DFT results

With ωB97M-V//PBE0-D3(BJ), we obtain for gaseous Os(PF3)3 (remark: a ground state's spin is unsure) an energy of the triplet relative to the singlet of 14.2 kJ/mol.
With PBE0-D3(BJ)//ωB97X-D3(BJ), we obtain for gaseous CoH(OH)(CO)2(NO) (remark: spin-contaminated) an energy of the triplet relative to the singlet of 32.5 kJ/mol.
Calculations on gaseous HfI2 with r²SCAN-D4//PBE0-D3(BJ) yield an energy of the triplet relative to the singlet of 10.6 kJ/mol.
Calculations on gaseous RuO2 with PBE0-D3(BJ) yield an energy of the triplet relative to the singlet of 38.4 kJ/mol.
With r²SCAN-D4//PBE0-D3(BJ), we obtain for gaseous Ru(PF3)3 (remark: a ground state's spin is unsure) an energy of the triplet relative to the singlet of 3.6 kJ/mol.
With r²SCAN-D4//PBE0-D3(BJ), we obtain for gaseous WOF2 an energy of the triplet relative to the singlet of 18.1 kJ/mol.
With PBE0-D3(BJ), we obtain for gaseous [VCl4]2 (remark: a ground state's spin is unsure) an energy of the triplet relative to the singlet of 0.0 kJ/mol.
Calculations on gaseous Mo(OtBu)4 with ωB97M(2)//PBE0-D3(BJ) (remark: a ground state's spin is unsure) yield an energy of the triplet relative to the singlet of 15.2 kJ/mol.
With PBE0-D3(BJ), we obtain for gaseous [Mo(NH2)5]2 (remark: a ground state's spin is unsure) an energy of the triplet relative to the singlet of 0.3 kJ/mol.
Calculations on gaseous Ge(nacnac)2 (nacnac: N,N'-dimethyl-2,4-pentanediiminato) with PBE0-D3(BJ) (remark: a ground state's spin is unsure) yield an energy of the triplet relative to the singlet of 3.5 kJ/mol.
Calculations on gaseous [V(NEtMe)4]2 with PBE0-D3(BJ) (remark: a ground state's spin is unsure) yield an energy of the triplet relative to the singlet of 0.3 kJ/mol.
With ωB97M(2)//PBE0-D3(BJ), we obtain for gaseous NiMe2(tmeda) (tmeda: tetramethylethylenediamine) an energy of the triplet relative to the singlet of 135.4 kJ/mol.
With ωB97M(2)//PBE0-D3(BJ), we obtain for gaseous CI2 an energy of the triplet relative to the singlet of 34.6 kJ/mol.
Calculations on gaseous PdBr2 with ωB97M(2)//PBE0-D3(BJ) (remark: a ground state's spin is unsure) yield an energy of the triplet relative to the singlet of 23.1 kJ/mol.
Calculations on gaseous PtO(CH3)2 with ωB97M-V//ωB97X-D3(BJ) yield an energy of the triplet relative to the singlet of 22.5 kJ/mol.
Calculations on gaseous Ru(CH2CHCH2)2 with PW6B95-D3(BJ)//ωB97X-D3(BJ) yield an energy of the triplet relative to the singlet of 14.0 kJ/mol.
Calculations on gaseous Rh(C2H5)Cl2 with PBE0-D3(BJ)//ωB97X-D3(BJ) (remark: a ground state's spin is unsure) yield an energy of the triplet relative to the singlet of 0.8 kJ/mol.
With ωB97M(2)//PBE0-D3(BJ), we obtain for gaseous ZrMe2 (remark: a ground state's spin is unsure) an energy of the triplet relative to the singlet of -5.2 kJ/mol.
Calculations on gaseous Ni(NH2NH)Cp with PBE0-D3(BJ)//ωB97X-D3(BJ) yield an energy of the triplet relative to the singlet of 11.7 kJ/mol.
Calculations on gaseous NiH(CH2CHCH2) with PW6B95-D3(BJ)//ωB97X-D3(BJ) yield an energy of the triplet relative to the singlet of 27.1 kJ/mol.
With ωB97M-V//ωB97X-D3(BJ), we obtain for gaseous CoH(NH2)(CO)2(NO) (remark: spin-contaminated; a species has a lower, rearranged form) an energy of the triplet relative to the singlet of 29.2 kJ/mol.
Calculations on gaseous [W(NMe2)5]2 with r²SCAN-D4//PBE0-D3(BJ) (remark: a ground state's spin is unsure) yield an energy of the triplet relative to the singlet of 0.0 kJ/mol.
With ωB97M(2)//PBE0-D3(BJ), we obtain for gaseous TaMe3 (remark: a ground state's spin is unsure) an energy of the triplet relative to the singlet of 5.2 kJ/mol.
Calculations on gaseous Rh(CH3O)Cl2 with PBE0-D3(BJ)//ωB97X-D3(BJ) yield an energy of the triplet relative to the singlet of 2.0 kJ/mol.